We ran r2SCAN on the interface between Er₃Si₅ and Si (001), with segregated H and found that its interfacial energy per unit area (γ_int) is 0.90 J m-2. We ran r²SCAN+rVV10 on LaCuO₂ (01-12) (R-3m) with a Dy (0001) (P6₃/mmc) overlayer and found that its closest atomic contact across the interface is 2.13 Å and its interfacial dipole energy is 0.83 eV. We ran r²SCAN+rVV10 on the interface between Nb (110) and MgO (001) (remark: this method failed a lab check: a work of adhesion's change between two substrates) and found that its ideal work of separation is 0.83 J m-2, its Wad (capped at 2γ_metal) is 0.83 J m-2 and its equilibrium wetting angle θeq is 132 °. We ran r²SCAN+rVV10 on Si₂CN₄ (100) (Aea2) with a CdTe (100) (F-43m) overlayer and found that its ideal work of separation is 0.45 J m-2, its closest atomic contact across the interface is 2.19 Å and its interfacial dipole energy is -0.92 eV. We ran r²SCAN+rVV10 on Pd (100) (Fm-3m) with a LaAlO₃ (01-12) (R-3c) overlayer (remark: an idealized interface; this method failed its lab check) and found that its inverse interface capacitance (electronic and ionic response) is 1.8 m²/F and its additional equivalent oxide thickness (EOT) including ionic relaxation is 0.6 Å. When the interface between Rh (111) and Ni₂B (101) is calculated with r²SCAN+rVV10, the ideal work of separation is 4.62 J m-2, the Wad (capped at 2γ_metal) is 4.62 J m-2, the equilibrium wetting angle θeq is 43 ° and the metal–substrate distance is 1.71 Å. We ran r²SCAN+rVV10 on Pca21 ZrO2(110) on Im-3m Fe(110) (remark: an idealized interface; this method failed its lab check) and found that its inverse interface capacitance (electronic and ionic response) is -0.2 m²/F and its additional equivalent oxide thickness (EOT) including ionic relaxation is -0.1 Å. When the interface between Be₅Au and β-Ga₂O₃ (-201) is calculated with r2SCAN, the interfacial energy per unit area (γ_int) is -4.34 J m-2. When the interface between LaPd₃ and BeTe (001) is calculated with r²SCAN with HSE06 band edges (remark: this method failed its lab check), the electron Schottky barrier is 1.65 eV and the hole Schottky barrier is 0.76 eV. We ran a dielectric-dependent hybrid with spin–orbit coupling on the LaScO₃/BaₓPb₁₋ₓTiO₃ (x = 0.5) heterojunction, pseudomorphic on Ba₀.₅Pb₀.₅TiO₃(001) (remark: this method failed a lab check: barrier for electrons) and found that its Ec(Ba₀.₅Pb₀.₅TiO₃) - Ec(LaScO₃) is -2.873 eV. When CoSi₂(001)/Si₀.₅Ge₀.₅(001) interface with Pd substituted for Co (0.81×10¹⁴ cm⁻²) is calculated with r2SCAN (remark: an idealized interface; this method failed its lab check), the change in n-type Schottky barrier height (doped − undoped) is -0.06 eV. When the InₓGa₁₋ₓN (x = 0.125)/AlₓGa₁₋ₓN (x = 0.375) heterojunction, pseudomorphic on GaN(0001) is calculated with HSE06 with spin–orbit coupling (remark: this method failed a lab check: barrier for holes), the Ev(In₀.₁₂₅Ga₀.₈₇₅N) - Ev(Al₀.₃₇₅Ga₀.₆₂₅N) is 0.374 eV.